Within r2SCAN+rVV10, a surface O atom (bonded to Hf, and to Hf of the adsorbate; level with the adsorbate-free surface's top heavy atom) beside the adsorbed product of the step (O)2Hf(C5H5)(NMe2)* + H2O → (O)2Hf(C5H5)(OH)* + HNMe2 (earlier: HfCp(NMe2)3 binds at O-H and loses NMe2 as HNMe2, then the grafted group loses NMe2 as HNMe2 to another O-H) on hydroxylated m-HfO2(-111) with terminal and bridging OH coverages of 2.3 and 2.3 nm⁻² (coverage 0.76 per nm²) (remark: the product may have lower forms) is found to have a length of the O–Hf bond of 2.01 Å and a surface–adsorbate O–Hf bond length of 1.93 Å.